formula	case	functional	remark	width of a shear domain wall (Frenkel-Kontorova model) [nm]
parallel bilayer MoSe2 on the sliding pathway with initial state AbA BcB and final state AbA CaC	site letters run upward through the stack, cations lowercase and anions uppercase	optB86b-vdW	the same calculation in r2SCAN+rVV10 missed its lab check; sensitive to the choice of valence shells	3.78
an antiparallel bilayer of SnSe2 sliding from AbC AcB to AbC BaC stacking	at +4% biaxial strain, sites lettered from the bottom, anions in capitals	DFT (LDA)	the same calculation in r2SCAN+rVV10 missed its lab check	2.09
antiparallel SnS2 homobilayer switching from AbC AcB to AbC BaC stacking by interlayer sliding	biaxial strain ε = -2%, site order: bottom to top, uppercase = anion	rev-vdW-DF2	the same calculation in r2SCAN+rVV10 missed its lab check; sensitive to the choice of valence shells	3.77
parallel bilayer MoS2 on the sliding pathway with initial state AbA BcB and final state AbA CaC	at 8 GPa vertical pressure, sites listed from the bottom up, capitals for anions	optB86b-vdW	the same calculation in r2SCAN+rVV10 missed its lab check; sensitive to the choice of valence shells	2.00
an antiparallel bilayer of HfSe2 sliding from AbC AcB to AbC BaC stacking	at -2% biaxial strain, sites lettered from the bottom, anions in capitals	r2SCAN+rVV10	this method missed its lab check	4.77
α-In2Se3 homobilayer (both tetrahedrally coordinated sides at the interface) switching from AcBbA BcCaB to AcBbA CaAbC by interlayer sliding	biaxial strain ε = +2%, site order: bottom to top, uppercase = anion	r2SCAN+rVV10	this method missed its lab check; a layer's own planes slip at some shifts, so it may keep its form only by symmetry	3.41
parallel InSe bilayer along the AbbA BccB → AbbA CaaC sliding path	site letters run upward through the stack, cations lowercase and anions uppercase	DFT (LDA)	the same calculation in r2SCAN+rVV10 missed its lab check	3.26
antiparallel HfS2 homobilayer switching from AbC AcB to AbC BaC stacking by interlayer sliding	at 1 GPa vertical pressure, sites listed from the bottom up, capitals for anions	DFT (LDA)	the same calculation in r2SCAN+rVV10 missed its lab check	4.05
parallel bilayer WSe2 on the sliding pathway with initial state AbA BcB and final state AbA CaC	at 1 GPa vertical pressure, sites listed from the bottom up, capitals for anions	optB86b-vdW	the same calculation in r2SCAN+rVV10 missed its lab check; sensitive to the choice of valence shells	3.49
antiparallel PtS2 homobilayer switching from AbC AcB to AbC BaC stacking by interlayer sliding	at 1 GPa vertical pressure, sites listed from the bottom up, capitals for anions	rev-vdW-DF2	the same calculation in r2SCAN+rVV10 missed its lab check; sensitive to the choice of valence shells	2.54
antiparallel PtSe2 homobilayer switching from AbC AcB to AbC BaC stacking by interlayer sliding	biaxial strain ε = -4%, site order: bottom to top, uppercase = anion	r2SCAN+rVV10	this method missed its lab check	3.43
R-stacked bilayer BN switching from Ab Bc to Ab Ca stacking by interlayer sliding	biaxial strain ε = -4%, site order: bottom to top, uppercase = anion	DFT (LDA)	the same calculation in r2SCAN+rVV10 missed its lab check	6.92